DFT results

At the DFT-r2SCAN level, interstitial O at the coincidence interface of Al-terminated θ-CuAl2(001) with O-terminated α-quartz SiO2(0001) (one solute atom per 1.08 nm², matched at 3:5 surface cells, rotated by 15°, SiO2 strained by 3.5% and -0.4%) (remark: not checked against measurements; an idealized interface, with no sites tried inside the SiO2; the partner has distorted; the conductor would break within itself first; the fracture surfaces are metastable; the bare oxygen-rich face may have a lower form) shows a free-surface segregation energy (interstitial, bulk CuAl2 reference, solute on the CuAl2 fracture face, negative = binding) of -0.70 eV.